DFT results

gaseous OsO3, name: osmium trioxide by binary-encounter-Bethe (BEB) theory on Hartree-Fock orbitals with an ωB97M-V threshold (remark: not checked against measurements; Hartree-Fock's electronic state may differ from DFT's) → total cross section for ionization by electron impact at 12 eV 0.0276 Å², total cross section for ionization by electron impact at 15 eV 0.293 Å², total cross section for ionization by electron impact at 20 eV 1.46 Å², total cross section for ionization by electron impact at 30 eV 3.88 Å², total cross section for ionization by electron impact at 50 eV 6.27 Å², total cross section for ionization by electron impact at 70 eV 7.14 Å²
gaseous LiF, name: lithium fluoride by binary-encounter-Bethe (BEB) theory on Hartree-Fock orbitals with an ωB97M-V threshold (remark: not checked against measurements) → total cross section for ionization by electron impact at 12 eV 0.0466 Å², total cross section for ionization by electron impact at 15 eV 0.422 Å², total cross section for ionization by electron impact at 20 eV 1.07 Å², total cross section for ionization by electron impact at 30 eV 1.91 Å², total cross section for ionization by electron impact at 50 eV 2.66 Å², total cross section for ionization by electron impact at 70 eV 2.92 Å²
gaseous CFCl, name: chlorofluoromethylene by binary-encounter-Bethe (BEB) theory on Hartree-Fock orbitals with an ωB97M-V threshold (remark: not checked against measurements) → total cross section for ionization by electron impact at 12 eV 0.0962 Å², total cross section for ionization by electron impact at 15 eV 0.516 Å², total cross section for ionization by electron impact at 20 eV 1.53 Å², total cross section for ionization by electron impact at 30 eV 3.26 Å², total cross section for ionization by electron impact at 50 eV 4.92 Å², total cross section for ionization by electron impact at 70 eV 5.43 Å²
gaseous CHF2Br, name: bromodifluoromethane by binary-encounter-Bethe (BEB) theory on Hartree-Fock orbitals with an ωB97M-V threshold (remark: not checked against measurements) → total cross section for ionization by electron impact at 12 eV 0.167 Å², total cross section for ionization by electron impact at 15 eV 0.957 Å², total cross section for ionization by electron impact at 20 eV 2.27 Å², total cross section for ionization by electron impact at 30 eV 4.49 Å², total cross section for ionization by electron impact at 50 eV 6.64 Å², total cross section for ionization by electron impact at 70 eV 7.30 Å²
gaseous SiFCl2I, name: dichlorofluoroiodosilane by binary-encounter-Bethe (BEB) theory on Hartree-Fock orbitals with an ωB97M-V threshold (remark: not checked against measurements) → total cross section for ionization by electron impact at 12 eV 0.649 Å², total cross section for ionization by electron impact at 15 eV 2.19 Å², total cross section for ionization by electron impact at 20 eV 5.42 Å², total cross section for ionization by electron impact at 30 eV 9.82 Å², total cross section for ionization by electron impact at 50 eV 13.2 Å², total cross section for ionization by electron impact at 70 eV 13.8 Å²
gaseous GeCl3(OtBu), name: (tert-butoxy)trichlorogermane by binary-encounter-Bethe (BEB) theory on Hartree-Fock orbitals with an ωB97M-V threshold (remark: not checked against measurements) → total cross section for ionization by electron impact at 12 eV 0.140 Å², total cross section for ionization by electron impact at 15 eV 1.59 Å², total cross section for ionization by electron impact at 20 eV 6.65 Å², total cross section for ionization by electron impact at 30 eV 14.3 Å², total cross section for ionization by electron impact at 50 eV 21.0 Å², total cross section for ionization by electron impact at 70 eV 22.5 Å²
gaseous ZnHMe, name: hydrido(methyl)zinc by binary-encounter-Bethe (BEB) theory on Hartree-Fock orbitals with an ωB97M-V threshold (remark: not checked against measurements) → total cross section for ionization by electron impact at 12 eV 0.294 Å², total cross section for ionization by electron impact at 15 eV 1.03 Å², total cross section for ionization by electron impact at 20 eV 2.49 Å², total cross section for ionization by electron impact at 30 eV 4.48 Å², total cross section for ionization by electron impact at 50 eV 6.07 Å², total cross section for ionization by electron impact at 70 eV 6.41 Å²
gaseous HOCO, name: hydroxyformyl radical by binary-encounter-Bethe (BEB) theory on Hartree-Fock orbitals with an ωB97M-V threshold (remark: not checked against measurements) → total cross section for ionization by electron impact at 12 eV 0.0826 Å², total cross section for ionization by electron impact at 15 eV 0.252 Å², total cross section for ionization by electron impact at 20 eV 0.839 Å², total cross section for ionization by electron impact at 30 eV 2.21 Å², total cross section for ionization by electron impact at 50 eV 3.67 Å², total cross section for ionization by electron impact at 70 eV 4.23 Å²